First-principles data

r²SCAN gives BaSr5O6 (space group C2/m) (at 300 K) a lattice heat conductivity of 4.8 W/m-K, a lattice contribution to thermal conductivity in the isotopically pure limit of 4.8 W/m-K, a lattice thermal conductivity at a grain size of 100 nm of 2.9 W/m-K, a thermal diffusivity of the lattice of 2.3 mm²/s, a C_V per unit volume of 2.10 MJ/(m³ K) and a heat-capacity-weighted anharmonic phonon linewidth as a percentage of frequency of 3.7.